Computed values

DFT-r2SCAN run on LiW₁₅ (R3̄m, #166), dopants on mutually distant sites finished: density of states within about 0.4 eV of the Fermi level = 0.442 states/eV per atom
DFT-PBEsol run on V₆MoFe (P4/mmm, #123), neutral Fe-on-vanadium antisite defect (site 2 of 3), 32 atoms per supercell finished: density of states within about 0.4 eV of the Fermi level = 0.934 states/eV per atom
rVV10 run on CoPt₂Al₄ (R3̄m, #166) finished: density of states within about 0.4 eV of the Fermi level = 0.258 states/eV per atom
DFT (LDA) run on B₃N₂As (P3m1, #156), Te substituting for As (site 2 of 2), site fraction 1/8 (remark: doubtful) finished: density of states within about 0.4 eV of the Fermi level = 0.161 states/eV per atom